Simulation summary

1. bilayer of α-In2Se3-type Ga2Te3 (fourfold side down) sliding from AbBcA BaAcB to AbBcA CbBaC stacking, stacking sequence read from the bottom up, capital letters denote anions: r2SCAN+rVV10 (remark: not checked against measurements) unsigned potential step across a free-standing α-In2Se3-type Ga2Te3 layer on this lattice 0.88 V